CdSnSeTe, 2D sheet, biaxial in-plane strain ε = -1% / r2SCAN meta-GGA (remark: doubtful) / E_vac − E_CBM 4.4 eV
InCl3, 2D sheet / r2SCAN meta-GGA / E_vac − E_CBM 4.0 eV
InSe, sheet, +1.6% uniaxial strain along a shortest lattice vector, other dimensions held / vdW-DF-C09 / E_vac − E_CBM 4.4 eV
SnInBiTe4, 2D sheet, uniaxially strained by +1% along a shortest lattice vector / AM05 (remark: doubtful) / E_vac − E_CBM 4.8 eV
AmOI, 2D sheet / rev-vdW-DF2+U+SOC / E_vac − E_CBM 4.3 eV
SnS2, 2D sheet / HSE06@PBE / E_vac − E_CBM 4.9 eV
Hf4Se3Te5, sheet / r2SCAN meta-GGA / E_vac − E_CBM 4.7 eV
SnMoS4, sheet, +1.6% biaxial strain in its plane / DFT (PBEsol) / E_vac − E_CBM 5.9 eV
ordered SnSe0.5Te0.5, 2D sheet, biaxial in-plane strain ε = -2.4% / r2SCAN-L / E_vac − E_CBM 3.4 eV
GaB3N2P2, 2D sheet, uniaxial ΔL/L_0 = -1% along the in-plane direction orthogonal to a shortest lattice vector / WC / E_vac − E_CBM 3.5 eV
SnHgSe2, sheet / HSE06@PBE (remark: doubtful) / E_vac − E_CBM 4.4 eV
CdF2, 2D sheet / HSE06@PBE / E_vac − E_CBM 4.5 eV
ordered CdS0.5Se0.5, 2D sheet / HSE06@PBE (remark: doubtful) / E_vac − E_CBM 4.3 eV
PbFCl, 2D sheet / DFT (PBEsol) / E_vac − E_CBM 3.8 eV
InSiTe3, sheet, +1.5% biaxial strain in its plane / DFT (PBEsol) / E_vac − E_CBM 4.5 eV
CeNI, 2D sheet / HSE06 hybrid DFT / E_vac − E_CBM 4.2 eV